Simulation summary

vdW-DF-cx gives orthorhombic HfZrTi$_2$VN$_5$ in Imm2, orthorhombic (remark: doubtful: it includes the strain energy of another functional's geometry) a formation energy referenced to the Imm2 phases of Zr$_2$Ti$_2$VN$_5$ and Hf$_2$Ti$_2$VN$_5$ of -0.714 meV/atom.